{"compound": "trigonal Ge2As2Te5", "space_group": "P-3m1", "method": "r2SCAN+rVV10", "a [Å]": 4.109, "c-axis lattice parameter [Å]": 16.87, "expt.": "a = 4.084, c = 17.01 Å (trigonal)"}
{"compound": "WSnS2Se2", "system": "sheet", "method": "r2SCAN+SOC", "DOS within ~0.4 eV of EF [states/eV per atom]": 0.337}
{"compound": "(11-20) trigonal Li3YAs2 surface", "space_group": "P-3m1", "system": "12.6 Å thick film", "method": "LDA", "remark": "doubtful: it includes the strain energy of another functional's geometry", "E_surf [J m⁻²]": 1.02}
{"compound": "(0001) trigonal NiCu2 surface", "space_group": "P-3m1", "system": "12.2 Å thick film", "method": "WC", "DOS within ~0.2 eV of EF [states/eV per atom]": 0.614}
{"compound": "TiNbSi2As2", "space_group": "P4mm", "system": "neutral Nb-on-Ti antisite, 24-atom cell", "method": "HSE06", "DOS within ~0.4 eV of EF [states/eV per atom]": 0.227}
{"compound": "Ga7P2As4Sb", "space_group": "Cm", "system": "neutral Ga-on-As antisite (site 4 of 4), 42-atom cell, from the pure elements", "method": "MACE-MPA-0 (machine-learned potential)", "formation energy [eV]": 1.37}
{"compound": "tetragonal FeRh4", "space_group": "I4/mmm", "system": "neutral vacancy on the rhodium sublattice (V_Rh) (next to 12 Rh), calculated in a cell of 25 atoms", "method": "HSEsol", "remark": "not the ground state", "largest on-site spin moment [μ_B]": 3.611}
{"compound": "orthorhombic ReMoAu10", "space_group": "Imm2", "method": "PET-OMat-S (machine-learned potential)", "aggregate shear-wave velocity VS [km s⁻¹]": 1.514, "θD from the mean sound velocity [K]": 196.3}
{"compound": "tetragonal Mn4Ir2Co4NiPdGa4", "space_group": "I-42m", "method": "MS1", "calculated energy band gap [eV]": 0.00}
{"compound": "trigonal PdAuCuSn2", "space_group": "P3m1", "method": "MACE-MPA-0 (machine-learned potential)", "GH [GPa]": 14.65, "Hill Young's modulus EH [GPa]": 41.68, "elastic tensor component C11 [GPa]": 113.0, "elastic tensor component C12 [GPa]": 88.93, "elastic tensor component C13 [GPa]": 67.19, "elastic tensor component C33 [GPa]": 135.0}
{"compound": "Pd2TeSe3", "space_group": "Pc", "system": "neutral Se-on-Pd antisite (next to 4 Se and 2 Te), 24-atom cell, from the pure elements", "method": "PBEsol", "formation energy [eV]": 2.12}
{"compound": "rock-salt GaTe", "space_group": "Fm-3m", "system": "Ge substituting for Ga, 1 in 27", "method": "vdW-DF3-opt2", "ΔE_sub [eV]": 0.34}
{"compound": "monoclinic V4Mo5", "space_group": "C2/m", "method": "HSE06", "DOS within ~0.4 eV of EF [states/eV per atom]": 0.570}
{"compound": "BaFeAl3", "space_group": "Pm-3m", "system": "Os substituting for Fe, 1 in 7", "method": "r²SCAN", "ΔE_sub [eV]": -1.50}
{"compound": "tetragonal ZrPd3", "space_group": "I4/mmm", "method": "MS0", "DOS within ~0.4 eV of EF [states/eV per atom]": 0.461}
{"compound": "trigonal LaAuAs", "space_group": "P3m1", "system": "neutral arsenic-on-gold antisite defect (As_Au), 27 atoms per supercell, pure elements as reference", "method": "r2SCAN+SOC", "remark": "doubtful: it includes the strain energy of another functional's geometry", "formation energy [eV]": 0.31}
{"compound": "rhombohedral ordered Sc0.5In0.5N", "space_group": "R3m", "system": "substitutional silicon impurity at the nitrogen site (Si_N) (site 1 of 8), substituted fraction x = 1/24", "method": "GAM", "remark": "doubtful", "M_tot per cell [μ_B]": 0.359, "largest on-site spin moment [μ_B]": 0.064}
{"compound": "Ti2Nb2C3", "space_group": "P-1", "method": "r²SCAN", "DOS within ~0.4 eV of EF [states/eV per atom]": 0.377}
{"compound": "(010) monoclinic ordered Hg0.4Zn0.6Te surface", "space_group": "Cm", "system": "4.4 Å thick film", "method": "LDA", "IP [eV]": 5.42}
{"compound": "(11-20) rhombohedral AlBN2 surface", "space_group": "R3m", "system": "8.5 Å thick film", "method": "SCAN+rVV10", "calculated lowest direct bandgap [eV]": 3.013}
{"compound": "orthorhombic RuB2", "space_group": "Pmmn", "system": "substitutional silicon impurity at the ruthenium site (Si_Ru), 12.5% Si-doped", "method": "HSE06", "DOS within ~0.4 eV of EF [states/eV per atom]": 0.168}
{"compound": "alpha-Sn", "system": "ruthenium at a substitutional site (Ru_Sn), substituted fraction x = 1/32", "method": "r²SCAN", "a [Å]": 6.523, "doped-site bond distance d_avg, averaged over the 4 nearest neighbours [Å]": 2.576, "per-atom volume change ΔV/V0 [%]": -1.982}
{"compound": "BaCd", "system": "(110) film, about 9 Å thick, with Y for the outermost Ba", "method": "PBEsol", "DOS within ~0.2 eV of EF [states/eV per atom]": 1.172}
{"compound": "rhombohedral Hf2ZrTiN4", "space_group": "R-3m", "method": "r²SCAN", "a [Å]": 3.170, "c-axis lattice parameter [Å]": 30.96}